a-InGaZnO4, Zn atom (neighbours O at 1.92, 1.94 and 1.99 Å; nearest metal Ga at 2.90 Å; 4.47 Å from the defect) with the most spin in its sphere at an O vacancy holding one H (charge 0; as H on metal; the missing O was bonded to 3 In and 1 Ga; nearest metals Ga at 1.7 Å, In at 2.0 Å, In at 2.3 Å, In at 2.5 Å and Ga at 3.4 Å)
functional: r2SCAN
remark: not checked against measurements; a learned potential made the glass; the isotropic part lacks core polarization; this form is never the stable one in HSE06
A_iso(⁶⁷Zn): 344 MHz
⁶⁷Zn hyperfine tensor eigenvalue closest to zero: 334 MHz
intermediate-magnitude principal value of the ⁶⁷Zn hyperfine tensor: 335 MHz
largest-magnitude principal value of the ⁶⁷Zn hyperfine tensor: 364 MHz